Simulation summary

With PBEsol+DMFT at 600 K with a fixed double counting, paramagnetic, we obtain for Ba2CoRuO6 [P-3m1] (double counting: fixed, kelvin: 600) a calculated paramagnetic-phase band gap from dynamical mean-field theory of 0.3 eV, a largest screened local moment along one axis from paramagnetic DMFT of 1.9 μ_B and a largest instantaneous local magnetic moment along one axis from DMFT of 2.31 μ_B.
With r²SCAN, we obtain for AgYEu$_2$Se$_4$ [#65] a formation energy from the elements of -1.84 eV per atom.
Calculations on LaTlOSe [#11] with r²SCAN+rVV10 yield a calculated bandgap of 1.16 eV.
Calculations on RbBe$_2$BO$_3$F$_2$ [#167] with DD-r²SCANH with spin-orbit coupling yield an offset of the lowest direct gap above the band gap computed with DD-r²SCANH of 0.00 eV.
With r²SCAN+U, we obtain for TcMnO$_3$ [#148] a magnetic moment per atom of 0.00 Bohr magnetons per atom.
Calculations on Fe$_2$RbS$_3$ [#63] with HSE06 yield a calculated bandgap of 2.43 eV.
Calculations on MgAc$_2$GeO$_6$ [#225] with HSE06 yield a calculated min. direct gap of 5.50 eV.
With r²SCAN, we obtain for PtPdBr$_4$ [#2] a volume per atom of 28.5 Å3/atom.
Calculations on Ni9O8F2 [R-3m] with r²SCAN+U (remark: the magnetic order is undecided) yield a largest site-resolved magnetic moment of 1.69 μ_B and a saturation magnetization of 0.13 T.
Calculations on C$_4$N$_4$Se [#15] with r²SCAN+D4 yield a density of 2.01 g/cm³ and an energy above the convex hull of competing phases of 551 meV per atom.
With PBE, we obtain for HoNb2Ru4Ge2 [No. 123] a formation energy from the elements of -0.42 eV per atom.
Calculations on Co$_2$FeNb [#225] with r²SCAN yield a density of 8.46 g/cm³, an energy above the convex hull of competing phases of 56 meV per atom, an E$_{coh}$ of 5.25 eV per atom and a Fermi-level density of states of 0.46 per eV per atom.
Calculations on AlNaO$_2$ [#194] with r²SCAN yield a rigidity modulus of 99 GPa and a modulus of elasticity of 243 GPa.
With r²SCAN+rVV10, we obtain for Fe$_2$Mn$_5$Se$_8$ [#119] a volume per atom of 24.1 Å3/atom.
With r²SCANh, we obtain for NaPrTc2O6 [Pmn21] (remark: 4f moments left out) a magnetic moment per atom of 0.00 Bohr magnetons per atom.
With PBE, we obtain for Cu3Au-type ZnPt$_3$ a rigidity modulus of 67 GPa and a modulus of elasticity of 181 GPa.
With r²SCAN, we obtain for Ta$_2$LuTlO$_8$ [#3] a density of 9.53 g/cm³, an energy above the convex hull of competing phases of 6 meV per atom and an E$_{coh}$ of 6.59 eV per atom.
Calculations on PdPbRb$_2$F$_6$ [#225] with r²SCAN yield a volume per atom of 18.8 Å3/atom.
With r²SCAN, we obtain for Sn$_2$La$_3$Si [#63] a density of 6.26 g/cm³, an energy above the convex hull of competing phases of 36 meV per atom, an E$_{coh}$ of 4.68 eV per atom and a Fermi-level density of states of 0.68 per eV per atom.
Calculations on TaTiLaO$_6$ [#5] with PBE yield a volume per atom of 13.5 Å3/atom.
Calculations on Be$_2$MnB$_2$ [#139] with r²SCAN yield a largest site-resolved magnetic moment of 2.92 μ_B, a saturation magnetization of 0.00 T, a magnitude of the spin polarisation of the Fermi-level density of states of 0.0 % and a lowest energy among non-FM spin configurations, referenced to FM of -81 meV per magnetic atom.
With HSE06, we obtain for Th$_2$Ca$_2$Ba$_5$O$_{11}$ [#139] a calculated min. direct gap of 3.04 eV.
Calculations on Np$_2$Se$_4$S [#137] with r²SCAN (remark: the magnetic order is undecided) yield a largest site-resolved magnetic moment of 3.46 μ_B, a saturation magnetization of 0.51 T, a magnitude of the spin polarisation of the Fermi-level density of states of 88 % and a lowest energy among non-FM spin configurations, referenced to FM of 4 meV per magnetic atom.
Calculations on Mn$_2$VSi$_6$ [#21] with r²SCAN yield a largest site-resolved magnetic moment of 1.18 μ_B, a saturation magnetization of 0.00 T, a magnitude of the spin polarisation of the Fermi-level density of states of 0.0 % and a lowest energy among non-FM spin configurations, referenced to FM of -19 meV per magnetic atom.